{"compound": "Ca1 Cu1 Ge1 Se3", "space_group": "#174", "method": "r2SCAN", "density of states within about 0.2 eV of the Fermi energy [states/eV per atom]": 0.298}
{"compound": "ordered ScIn₀.₅Ga₀.₅O₃", "space_group": "#164", "system": "+3% uniaxial strain along [11-20], other dimensions held", "method": "PET-MAD-S 1.6 (machine-learned potential)", "strain-induced change in total energy [meV atom⁻¹]": 8.019, "σ (uniaxial, tension positive) [GPa]": 6.644}
{"compound": "Cs2 Pb1 Se3", "space_group": "#12", "method": "LDA", "formation energy from the elements [eV/atom]": -0.78}
{"compound": "ordered MoS₀.₂₅Se₀.₂₅Te₁.₅", "space_group": "#6", "system": "+1% uniaxial strain along [010]", "method": "r²SCAN+D3(BJ)", "remark": "doubtful: the k-points may have missed a band edge, or a crossing of bands", "me* [m₀]": 0.76}